Formula & Space group & System & Functional & Remark & Result & observed \\
\hline
tetragonal In2Cu5Au & I4/mmm & - & DFT (r2SCAN) & - & volume 14.7 Å³/atom & - \\
tetragonal AlZn2Au & I-4m2 & - & PET-OMat-S (machine-learned potential) & - & volume 15.8 Å³/atom & - \\
TiCoPtGa & I-4m2 & at 2 GPa & DFT (LDA) & - & volume 12.9 Å³/atom & - \\
trigonal BaSrZn2SiGa & P3m1 & - & vdW-DF2 & doubtful: the average over energy may be far from the value at the Fermi level itself, and can even change the other way & density of states within about 0.2 eV of the Fermi level 0.655 states/eV per atom & - \\
tetragonal MgLiKTe2 & I-4m2 & - & WC & - & calculated smallest direct gap 2.302 eV & - \\
tetragonal Cu2BaBP & I4mm & cell parameters taken from BaIr2BP & DFT-PBEsol & - & phonon-limited resistivity at 300 K 59.2 μΩ cm & - \\
tetragonal Ba2Sb & I4/mmm & uniaxial strain ∥ [110]: -0.5% & DFT-PBEsol & - & energy relative to the unstrained cell 0.131 meV/atom; uniaxial stress, positive in tension -0.207 GPa & - \\
β-gallium oxide & C2/m & - & TM & - & calculated smallest direct gap 2.470 eV & smallest direct gap 4.9 eV (β, ARPES) \\
tetragonal Al4PtGe & P4/mmm & - & hybrid DFT (HSE06) & - & density of states within about 0.2 eV of the Fermi level 0.163 states/eV per atom; shear modulus (Hill average) 41.51 GPa; Young's modulus (Hill average) 110.1 GPa; elastic constant C11 155.1 GPa; elastic constant C12 91.70 GPa; elastic constant C13 88.11 GPa & - \\
tetragonal ordered Hg0.5Zn0.5SnBi2 & I-4 & - & hybrid DFT (HSE06) & - & density of states within about 0.2 eV of the Fermi level 0.044 states/eV per atom & - \\
tetragonal AuPdTi & I4mm & - & HSEsol & - & bulk modulus 197 GPa & - \\
monoclinic Au4MnZr & C2/m & - & DFT-PBEsol & - & volume 17.3 Å³/atom & - \\